Compound; Space group; Method; Result
RaLa3Sc4O11(OH); Pm; r²SCAN; "oxygen 2p occupation number per atom 5.0; centroid of the occupied O 2p PDOS (E_VBM = 0) -1.70 eV; hydrogen 1s occupation number per atom 0.3; centroid of the occupied H 1s PDOS (E_VBM = 0) -6.72 eV"
lanthanum rhenium osmium boride La2ReOs2B5; C2; r²SCAN; "osmium 5d occupation number per atom 6.8; EF-referenced center of mass of the occupied Os 5d partial DOS -3.73 eV; boron 2p occupation number per atom 2.4; EF-referenced center of mass of the occupied B 2p partial DOS -4.41 eV"
C11H17NO3S; P-1; r²SCAN+rVV10; "carbon 2p occupation number per atom 2.9; centroid of the occupied C 2p PDOS (E_VBM = 0) -4.16 eV; hydrogen 1s occupation number per atom 0.7; centroid of the occupied H 1s PDOS (E_VBM = 0) -4.76 eV; oxygen 2p occupation number per atom 4.8; centroid of the occupied O 2p PDOS (E_VBM = 0) -3.20 eV"
C12H8Ag2N8O6; C2/c; r²SCAN+rVV10; "silver 4d occupation number per atom 9.8; centroid of the occupied Ag 4d PDOS (E_VBM = 0) -2.14 eV; carbon 2p occupation number per atom 2.4; centroid of the occupied C 2p PDOS (E_VBM = 0) -6.13 eV; oxygen 2p occupation number per atom 4.5; centroid of the occupied O 2p PDOS (E_VBM = 0) -3.95 eV"
Ni-Pd-Zn compound NiPd2Zn9; P-1; r²SCAN; "nickel 3d occupation number per atom 9.1; EF-referenced center of mass of the occupied Ni 3d partial DOS -1.61 eV; palladium 4d occupation number per atom 9.6; EF-referenced center of mass of the occupied Pd 4d partial DOS -3.43 eV; zinc 3d occupation number per atom 10; EF-referenced center of mass of the occupied Zn 3d partial DOS -7.79 eV"
LaGa2Al2; P4/nmm; r²SCAN; "gallium 4p occupation number per atom 2.2; EF-referenced center of mass of the occupied Ga 4p partial DOS -3.51 eV; aluminum 3p occupation number per atom 2.0; EF-referenced center of mass of the occupied Al 3p partial DOS -4.03 eV"
zirconium iridium arsenide Zr6IrAs2; P-62m; r²SCAN; "arsenic 4p occupation number per atom 3.8; EF-referenced center of mass of the occupied As 4p partial DOS -3.80 eV"
AgCu(SO4)2; R-3; r²SCAN+U; "silver 4d occupation number per atom 9.9; centroid of the occupied Ag 4d PDOS (E_VBM = 0) -0.90 eV; copper 3d occupation number per atom 9.0; centroid of the occupied Cu 3d PDOS (E_VBM = 0) -4.89 eV; sulfur 3p occupation number per atom 1.2; centroid of the occupied S 3p PDOS (E_VBM = 0) -6.55 eV"
Mg-Hf-Zn compound MgHfZn17; R3m; r²SCAN; "hafnium 5d occupation number per atom 4.0; EF-referenced center of mass of the occupied Hf 5d partial DOS -2.09 eV; zinc 3d occupation number per atom 10; EF-referenced center of mass of the occupied Zn 3d partial DOS -8.03 eV"
Hf-Au compound HfAu; P4/nmm; r²SCAN; "hafnium 5d occupation number per atom 3.1; EF-referenced center of mass of the occupied Hf 5d partial DOS -2.12 eV; gold 5d occupation number per atom 9.5; EF-referenced center of mass of the occupied Au 5d partial DOS -5.27 eV"
Co2Fe3P6TeO24; P1; r²SCAN+U; "tellurium 5s occupation number per atom 1.3; centroid of the occupied Te 5s PDOS (E_VBM = 0) -9.68 eV; tellurium 5p occupation number per atom 1.6; centroid of the occupied Te 5p PDOS (E_VBM = 0) -7.58 eV; oxygen 2p occupation number per atom 5.0; centroid of the occupied O 2p PDOS (E_VBM = 0) -3.81 eV"
Hf-Mn-Rh-Pt compound HfMnRhPt; I-4m2; r²SCAN; "platinum 5d occupation number per atom 8.9; EF-referenced center of mass of the occupied Pt 5d partial DOS -4.29 eV"
NaY(PO4)F; C2/m; r²SCAN; "yttrium 4d occupation number per atom 1.1; centroid of the occupied Y 4d PDOS (E_VBM = 0) -3.35 eV; phosphorus 3p occupation number per atom 1.0; centroid of the occupied P 3p PDOS (E_VBM = 0) -4.73 eV; oxygen 2p occupation number per atom 5.0; centroid of the occupied O 2p PDOS (E_VBM = 0) -2.34 eV"
Mn-Pt compound MnPt5; C2/m; r²SCAN; "manganese 3d occupation number per atom 5.4; EF-referenced center of mass of the occupied Mn 3d partial DOS -2.95 eV; platinum 5d occupation number per atom 9.0; EF-referenced center of mass of the occupied Pt 5d partial DOS -3.39 eV"
CaZnGa; Pnma; r²SCAN; "zinc 3d occupation number per atom 10; EF-referenced center of mass of the occupied Zn 3d partial DOS -7.34 eV; gallium 4s occupation number per atom 1.6; EF-referenced center of mass of the occupied Ga 4s partial DOS -6.19 eV; gallium 4p occupation number per atom 3.4; EF-referenced center of mass of the occupied Ga 4p partial DOS -1.93 eV"
Ba4LaRu3O12; Cm; r²SCAN; "barium 5p occupation number per atom 5.9; centroid of the occupied Ba 5p PDOS (E_VBM = 0) -12.49 eV; lanthanum 5d occupation number per atom 1.3; centroid of the occupied La 5d PDOS (E_VBM = 0) -3.90 eV; lanthanum 4f occupation number per atom 0.3; centroid of the occupied La 4f PDOS (E_VBM = 0) -2.96 eV"
Hf-V-Ga compound Hf2V3Ga; R-3m; r²SCAN; "hafnium 5d occupation number per atom 3.0; EF-referenced center of mass of the occupied Hf 5d partial DOS -1.56 eV; vanadium 3d occupation number per atom 3.9; EF-referenced center of mass of the occupied V 3d partial DOS -1.34 eV; gallium 4s occupation number per atom 1.2; EF-referenced center of mass of the occupied Ga 4s partial DOS -7.18 eV"
Ir2Cu3; R-3m; r²SCAN; "iridium 5d occupation number per atom 7.9; EF-referenced center of mass of the occupied Ir 5d partial DOS -3.84 eV; copper 3d occupation number per atom 9.8; EF-referenced center of mass of the occupied Cu 3d partial DOS -2.82 eV"
K2CuRhCl6; Fm-3m; r²SCAN; "chlorine 3p occupation number per atom 5.5; centroid of the occupied Cl 3p PDOS (E_VBM = 0) -2.93 eV"
C8H2Ni2O6; R-3; r²SCAN+rVV10; "nickel 3d occupation number per atom 8.2; centroid of the occupied Ni 3d PDOS (E_VBM = 0) -2.40 eV; hydrogen 1s occupation number per atom 0.7; centroid of the occupied H 1s PDOS (E_VBM = 0) -6.21 eV; carbon 2p occupation number per atom 2.3; centroid of the occupied C 2p PDOS (E_VBM = 0) -5.66 eV"
C28H26CuN4O6; P-1; r²SCAN+rVV10; "nitrogen 2p occupation number per atom 3.5; centroid of the occupied N 2p PDOS (E_VBM = 0) -5.58 eV; hydrogen 1s occupation number per atom 0.7; centroid of the occupied H 1s PDOS (E_VBM = 0) -6.11 eV; copper 3d occupation number per atom 9.3; centroid of the occupied Cu 3d PDOS (E_VBM = 0) -2.34 eV"
LiAuIn2Te4; I-42m; r²SCAN+rVV10; "gold 5d occupation number per atom 9.8; centroid of the occupied Au 5d PDOS (E_VBM = 0) -3.48 eV; indium 5s occupation number per atom 1.1; centroid of the occupied In 5s PDOS (E_VBM = 0) -6.15 eV; indium 5p occupation number per atom 1.7; tellurium 5s occupation number per atom 1.7"
C10H19Br2N3; P21; r²SCAN+rVV10; "carbon 2p occupation number per atom 2.9; centroid of the occupied C 2p PDOS (E_VBM = 0) -4.94 eV; hydrogen 1s occupation number per atom 0.6; centroid of the occupied H 1s PDOS (E_VBM = 0) -5.59 eV; nitrogen 2p occupation number per atom 3.7; centroid of the occupied N 2p PDOS (E_VBM = 0) -6.61 eV"
Ti2GeN; R-3m; r²SCAN; "titanium 3d occupation number per atom 2.8; EF-referenced center of mass of the occupied Ti 3d partial DOS -2.88 eV; germanium 4s occupation number per atom 1.5; EF-referenced center of mass of the occupied Ge 4s partial DOS -9.07 eV; germanium 4p occupation number per atom 2.9; EF-referenced center of mass of the occupied Ge 4p partial DOS -3.66 eV"
Ba-Cu-In compound BaCuIn; Pnma; r²SCAN; "barium 5p occupation number per atom 5.9; EF-referenced center of mass of the occupied Ba 5p partial DOS -14.10 eV; copper 3d occupation number per atom 9.8; EF-referenced center of mass of the occupied Cu 3d partial DOS -2.99 eV; indium 5s occupation number per atom 1.5; EF-referenced center of mass of the occupied In 5s partial DOS -5.44 eV"
CaRuSn4; I4/mcm; r²SCAN; "ruthenium 4d occupation number per atom 7.6; EF-referenced center of mass of the occupied Ru 4d partial DOS -2.19 eV; tin 5s occupation number per atom 1.5; EF-referenced center of mass of the occupied Sn 5s partial DOS -7.08 eV; tin 5p occupation number per atom 2.7; EF-referenced center of mass of the occupied Sn 5p partial DOS -2.99 eV"
C6H14I4N2O2Zn; P-1; r²SCAN+rVV10; "nitrogen 2p occupation number per atom 3.9; centroid of the occupied N 2p PDOS (E_VBM = 0) -8.71 eV; hydrogen 1s occupation number per atom 0.5; centroid of the occupied H 1s PDOS (E_VBM = 0) -7.61 eV; zinc 3d occupation number per atom 10; centroid of the occupied Zn 3d PDOS (E_VBM = 0) -5.83 eV"
HfTiNi4Al2; P-6m2; r²SCAN; "hafnium 5d occupation number per atom 3.1; EF-referenced center of mass of the occupied Hf 5d partial DOS -2.52 eV; titanium 3d occupation number per atom 2.8; EF-referenced center of mass of the occupied Ti 3d partial DOS -1.96 eV; nickel 3d occupation number per atom 8.8; EF-referenced center of mass of the occupied Ni 3d partial DOS -2.16 eV"
hafnium niobium aluminum carbide Hf4Nb2Al3C3; C2/c; r²SCAN; "hafnium 5d occupation number per atom 3.0; EF-referenced center of mass of the occupied Hf 5d partial DOS -2.78 eV; niobium 4d occupation number per atom 4.1; EF-referenced center of mass of the occupied Nb 4d partial DOS -2.84 eV; aluminum 3p occupation number per atom 2.2; EF-referenced center of mass of the occupied Al 3p partial DOS -2.53 eV"
yttrium bismuth oxide YBi3O6; R-3; r²SCAN; "oxygen 2p occupation number per atom 5.0; centroid of the occupied O 2p PDOS (E_VBM = 0) -2.34 eV"
copper manganese telluride Cu2MnTe2; F-43m; r²SCAN; "copper 3d occupation number per atom 9.8; centroid of the occupied Cu 3d PDOS (E_VBM = 0) -3.04 eV; manganese 3d occupation number per atom 5.4; centroid of the occupied Mn 3d PDOS (E_VBM = 0) -3.80 eV; tellurium 5s occupation number per atom 1.8; centroid of the occupied Te 5s PDOS (E_VBM = 0) -12.19 eV"
Zr-Mn-Pt compound Zr5Mn4Pt; P4/mmm; r²SCAN; "zirconium 4d occupation number per atom 3.2; EF-referenced center of mass of the occupied Zr 4d partial DOS -2.03 eV; manganese 3d occupation number per atom 5.6; EF-referenced center of mass of the occupied Mn 3d partial DOS -2.72 eV; platinum 5d occupation number per atom 8.9; EF-referenced center of mass of the occupied Pt 5d partial DOS -4.09 eV"